Calculated properties

HSE06 gives a (110) thin film of ZnAu2Y3 (about 13 Å thick, with Ag for the outermost Au) a theoretical E_gap of 0.00 eV.

HSE06 predicts that the (10-10) In4Ag2PdBa surface (R-3m) (5.4 Å film) has a theoretical E_gap of 0.00 eV.

HSE06 gives a (110) thin film of calcium triphosphide (about 11 Å thick, with As for the outermost P) a theoretical E_gap of 0.00 eV.

r2SCAN predicts that the (010) NiNbGe surface (Pnma) (7.5 Å film) has a theoretical E_gap of 0.00 eV.

HSE06 gives a (110) thin film of FeTaZr2 (about 9 Å thick) a theoretical E_gap of 0.00 eV.

HSE06 gives the (110) surface of Hf2ZrIrN (Cmcm) (6.2 Å film) a theoretical E_gap of 0.00 eV.

PBEsol predicts that the (100) Rh2YB2C surface (I4/mmm) (7.5 Å film) has a theoretical E_gap of 0.00 eV.

PBEsol predicts that a (010) thin film of CdPt2Ca2 (about 9 Å thick, with Ni for the outermost Pt) has a theoretical E_gap of 0.00 eV.

r2SCAN predicts that the (010) surface of UAg2Tl2Se4 (C2/m) (6.3 Å film) has a theoretical E_gap of 0.65 eV.

HSE06 predicts that ordered Sn0.5Si1.5GeC (Fmm2) has a theoretical E_gap of 0.00 eV.

BEEF-vdW predicts that the (11-20) calcium nitride hydride surface (R-3m) (14.1 Å film) has a theoretical E_gap of 1.06 eV.

HSE06 gives the (110) half-Heusler BiNiZr surface (8.8 Å film) a theoretical E_gap of 0.00 eV.

OFR2 gives GaRuZrSc (P4mm) a theoretical E_gap of 0.00 eV.

HISS+SOC gives the (010) ZnCdMgTe3 surface (Cm) (4.5 Å film) a theoretical E_gap of 3.38 eV.

HSE06 predicts that a (110) thin film of Ag3Pt2 (about 9 Å thick ({210} on the underlying cubic axes), with Au for the outermost Ag) has a theoretical E_gap of 0.00 eV.

HSE12s gives the (110) surface of Zn3S2Se (Cmc21) (11.3 Å film) a theoretical E_gap of 3.52 eV.